First-principles data

compound & space group & functional & electron density of states mass [m_e] & effective density of conduction states at 300 K [per cm³] & distance to the next conduction band [eV] & hole mass [m_e] & hole density of states mass [m_e] & effective density of valence states at 300 K [per cm³] \\
\hline
AgInAl4Se8 & C2 & r2SCAN+rVV10 & 0.24 & 3e+18 & 1.19 & 2.9 & 4.7 & 2.6e+20 \\
TlAlI$_4$ & P2$_1$/c & r2SCAN+rVV10 & 2.0 & 7.2e+19 & 0.00 & 3.1 & 4.0 & 2e+20 \\